Simulation summary

Within HSE06, monoclinic Sc3Zn4Al2 [C2/m, monoclinic] is found to have a calculated band gap of 0.00 eV.